Calculated properties

## Sc$_3$Ru$_2$ZnN (Fd-3m, no. 227)
DFT-r2SCAN results
calculated density: 6.52 g cm⁻³
E$_{compound}$ − E$_{competing}$ phases: 181 meV per atom
cohesive energy per atom: 5.23 eV/atom
Fermi-level density of states: 0.36 per eV per atom